Simulation summary

* bare W(110) slab, one impact of a neutral 35 eV Ar atom, incident along the normal, on a line that passes 0.87 Å from W at the top and 0.84 Å from W 2.1 Å below the top, slab at 0 K, at the moment of the greatest force on the projectile: r2SCAN (remark: not checked against measurements; one trajectory, not a mean) potential energy (relative to the slab at rest and the projectile far away) 22.03 eV
* clean Si(100) (p(2×2), buckled dimers), one impact of a neutral 15 eV Ar atom, incident along the normal, aimed at a point 0.1 Å from the middle of the widest gap between the top atoms, on a line that passes 2.00 Å from Si 1.4 Å below the top and 0.10 Å from Si 2.7 Å below the top, slab at 0 K, at the moment of the greatest force on the projectile: r2SCAN (remark: not checked against measurements; one trajectory, not a mean) potential energy (relative to the slab at rest and the projectile far away) 9.28 eV
* bare Pt(111), one impact of a neutral 4 eV Xe atom, incident at 45° from the normal, on a line that passes 1.34 Å from Pt at the top and 1.03 Å from Pt at the top, slab at 0 K, at the moment of the greatest force on the projectile: r²SCAN+rVV10 on r²SCAN geometries (remark: not checked against measurements; one trajectory, not a mean) potential energy (relative to the slab at rest and the projectile far away) 1.39 eV
* uncovered (-111) face of HfO$_{2}$ in the monoclinic phase, one impact of a neutral 5 eV H atom, incident along the normal, aimed at a point 0.1 Å from the highest Hf atom, on a line that passes 1.69 Å from O at the top and 0.10 Å from Hf 0.9 Å below the top, slab at 0 K, at the moment of the greatest force on the projectile: RPBE on r²SCAN geometries (remark: not checked against measurements; one trajectory, not a mean) potential energy (relative to the slab at rest and the projectile far away) 5.12 eV